DFT results

| formula | space group | theory | magnetic moment [μB per atom] |
|---|---|---|---|
| NiAsO3 | No. 1 | r2SCAN+U | 0.00 |
| SnTi3Hf3 | No. 176 | r2SCAN meta-GGA | 0.03 |
| LaCeI5 | P21/m | r2SCAN+rVV10 | 0.29 |
| C9H16ClCuNO8 | No. 2 | r2SCAN+rVV10 | 0.03 |